DFT results

| formula | space group | method | magnetic moment [μ_B/atom] |
|---|---|---|---|
| F12NiTa2 | No. 2 | DFT-HSE06 | 0.13 |